{"compound": "alpha-GeTe", "space_group": "R3m", "system": "Ba on Ge's site", "method": "r2SCAN+rVV10", "distance between Ba and its nearest neighbor Te in the 0 charge state [Å]": 3.25, "Ba dopant offset from the lattice site at q = 0 [Å]": 0.27}